DFT results

## L12 TiPt3 [Pm-3m], -2% uniaxial strain along [111]
GGA-PBEsol results
frequency of the lowest Γ-point optical mode (negative values denote imaginary frequencies): 101.8 cm-1